DFT results

We ran r2SCAN on r2SCAN+rVV10 geometries on a surface Ru atom (bonded to 6 Al and 4 Ru, and to S of the adsorbate; 0.1 Å above the adsorbate-free surface's top heavy atom) beside reacted EtSH (split into C2H5S (on Ru) and H (on Ru)) on clean RuAl(110) (adsorption density 1.00 nm⁻²) (remark: other products may be lower) and found that its Bader charge of Ru (ground state) is -1.48 e and its Bader charge of Ru (with the core hole, counting its charge) is -1.38 e.
We ran r²SCAN on Ru on Ta's site in amorphous Ta40W35Si25 (mean over sites) (remark: a learned potential made the glass) and found that its Bader charge of Ru is -0.77 e, its Bader volume of Ru is 17.1 Å³, its magnetic moment of Ru is 0.0 μB and its distance from Ru to its nearest atom is 2.44 Å.
We ran r²SCAN on an Ru atom inserted into amorphous Ir₄₅Ta₅₅ (atom relaxed after insertion at the largest voids, unweighted mean over sites) (remark: a learned potential made the glass) and found that its Bader charge of Ru (at the easiest hop's saddle) is -0.77 e, its Bader volume of Ru (at the easiest hop's saddle) is 17.3 Å³, its magnetic moment of Ru (at the easiest hop's saddle) is 0.0 μB and its distance from Ru to its nearest atom (at the easiest hop's saddle) is 2.51 Å.
When a surface Ru atom (bonded to 9 Ru, and to F of the adsorbate; level with the adsorbate-free surface's top heavy atom; one of 8 alike) beside reacted NF3 (split into N (on Ru) and 3 × F (on Ru)) on clean Ru(0001) (adsorption density 0.99 nm⁻²) is calculated with r2SCAN on r2SCAN+rVV10 geometries (remark: other products may be lower), the Bader charge of Ru (ground state) is 0.15 e, the Bader charge of Ru (with the core hole, counting its charge) is -0.14 e and the range of the initial-state Ru 3d5/2 shifts over the like atoms (highest less lowest) is 0.19 eV.
When a ruthenium dopant on a silicon site in TiSi₂ (Fddd) is calculated with r²SCAN, the Bader charge of Ru is -0.93 e, the magnetic moment of Ru is 0.0 μB, the relaxation volume is 3.3 Å³, the shortest Ru-Ti distance is 2.54 Å and the shortest Ru-Si distance is 2.55 Å.
We ran r2SCAN+rVV10 on one Ru atom on free-standing monolayer h-BN with a four-atom hole (one N and its three neighbours) whose 6 rim atoms are replaced by O (where it lands) and found that its Bader charge of Ru is 0.23 e, its Hirshfeld moment of Ru is 1.92 μB, its net spin moment is 2 μB, its shortest Ru-N distance is 2.19 Å and its shortest Ru-B distance is 2.22 Å.
When an Ru atom inserted into amorphous Ta₃N₅ (charge q = +2, average of all cells) is calculated with r²SCAN (remark: a learned potential made the glass), the Bader charge of Ru (at the transition state of migration) is 0.88 e, the net spin moment (at the transition state of migration) is 0 μB, the distance from Ru to its nearest atom (at the transition state of migration) is 1.97 Å and the strain energy of the glass (at the transition state of migration) is 3.21 eV.
When a ruthenium dopant on a nitrogen site in WN (Pm3̄m) is calculated with r²SCAN, the Bader charge of Ru is 0.41 e, the magnetic moment of Ru is 0.0 μB, the relaxation volume is 6.5 Å³ and the shortest Ru-N distance is 2.09 Å.
We ran r²SCAN on substitutional Ru solute on the Ir site at a coherent (111) twin boundary in Ir (Fm3̄m) and found that its Bader charge of Ru (on the site nearest the fault plane) is 0.36 e, its distance from Ru to its nearest atom (on the site nearest the fault plane) is 2.71 Å, its Bader charge of Ru (far from the fault) is 0.38 e, its distance from Ru to its nearest atom (far from the fault) is 2.707 Å and its relaxation volume (far from the fault) is -0.7 Å³.
We ran r²SCAN on an Ru atom inserted into amorphous ZrO₂ (charge state -1, averaged over the lowest-energy site in each cell) (remark: a learned potential made the glass) and found that its Bader charge of Ru is -0.08 e and its net spin moment is 1 μB.
We ran r²SCAN on ruthenium diffusion by exchange with a vacancy in TaSi₂ (P6₂22) (occupying the Ta lattice site, associated with a missing Ta atom) and found that its Bader charge of Ru (in the lowest state) is -0.65 e, its magnetic moment of Ru (in the lowest state) is 0.0 μB, its relaxation volume (in the lowest state) is -10.1 Å³, its shortest Ru-Si distance (in the lowest state) is 2.54 Å and its shortest Ru-Ta distance (in the lowest state) is 3.21 Å.
We ran r²SCAN on an Ru atom inserted into amorphous LaAlO₃ (charge state +2, averaged over the lowest-energy site in each cell) (remark: a learned potential made the glass) and found that its Bader charge of Ru is 1.02 e and its net spin moment is 2 μB.
We ran r²SCAN on Ru migration by the interstitial mechanism in NbC (Fm-3m) and found that its Bader charge of Ru (in the lowest state) is 0.06 e, its magnetic moment of Ru (in the lowest state) is 0.0 μB, its relaxation volume (in the lowest state) is 23.5 Å³, its shortest Ru-C distance (in the lowest state) is 1.99 Å and its shortest Ru-Nb distance (in the lowest state) is 2.20 Å.
We ran r²SCAN on Ru migration by the vacancy mechanism in Mo (Im-3m) (on Mo's site, paired with a vacancy of Mo) and found that its Bader charge of Ru (in the lowest state) is -0.82 e, its magnetic moment of Ru (in the lowest state) is 0.0 μB, its relaxation volume (in the lowest state) is -8.1 Å³ and its shortest Ru-Mo distance (in the lowest state) is 2.69 Å.
We ran r²SCAN on an Ru atom inserted into amorphous AlN (charge state -1, averaged over the lowest-energy site in each cell) (remark: a learned potential made the glass) and found that its Bader charge of Ru is -1.10 e and its net spin moment is 1 μB.
We ran r²SCAN on Ni-site Ru in amorphous Ni₅₅W₄₅ (sample mean, one value per site) (remark: a learned potential made the glass) and found that its Bader charge of Ru is -0.55 e, its Bader volume of Ru is 14.9 Å³, its magnetic moment of Ru is 0.0 μB and its distance from Ru to its nearest atom is 2.42 Å.
When one Ru atom on free-standing monolayer 1H-WS2 with a vacancy of one W and all its six S neighbours (where it lands) is calculated with r2SCAN+rVV10, the Bader charge of Ru is -0.20 e, the Hirshfeld moment of Ru is 1.88 μB, the net spin moment is 2 μB and the shortest Ru-W distance is 2.91 Å.
When Ru on Mo's site in MoC (P-6m2) is calculated with r²SCAN, the Bader charge of Ru is 0.58 e, the magnetic moment of Ru is 0.0 μB, the relaxation volume is -1.5 Å³, the shortest Ru-C distance is 2.18 Å and the shortest Ru-Mo distance is 2.81 Å.
When an excess Ru atom dissolved in methylated organosilicate (SiCOH), one –CH3 per Si (charge state -1, averaged over the lowest-energy site in each cell) is calculated with r²SCAN (remark: the glass is a bond-switching model), the Bader charge of Ru is -0.06 e and the net spin moment is 1 μB.
When a Ru atom (in O3Ru; bonded to 3 O, and to 2 Si of the surface) of reacted RuO4 (split into O2Ru (on Si) and 2 × O (on Si)) on silicon (100) surface in the 2×1 reconstruction with one hydrogen atom bonded to each dimer atom (adsorption density 0.85 nm⁻²) is calculated with r2SCAN on r2SCAN+rVV10 geometries (remark: other products may be lower), the Bader charge of Ru (ground state) is 0.17 e.
When Ru substituting for Rh at the (110) antiphase boundary in AlRh (Pm3̄m) (shift vector 1/2[11̄1], laterally offset from the ideal fault structure) is calculated with r²SCAN, the Bader charge of Ru (on the site nearest the fault plane) is -2.35 e, the distance from Ru to its nearest atom (on the site nearest the fault plane) is 2.524 Å, the Bader charge of Ru (far from the fault) is -2.42 e, the distance from Ru to its nearest atom (far from the fault) is 2.558 Å and the relaxation volume (far from the fault) is -0.5 Å³.
When an Ru atom inserted into amorphous In₂O₃ (charge state 0, averaged over the lowest-energy site in each cell) is calculated with r²SCAN (remark: a learned potential made the glass; charge or spin leaves the guest in some cells), the Bader charge of Ru is 1.03 e and the net spin moment is 0 μB.
When a ruthenium dopant on a nitrogen site in HfN (Fm3̄m) is calculated with r²SCAN, the Bader charge of Ru is -2.01 e, the magnetic moment of Ru is 0.0 μB, the relaxation volume is 15.9 Å³ and the shortest Ru-Hf distance is 2.42 Å.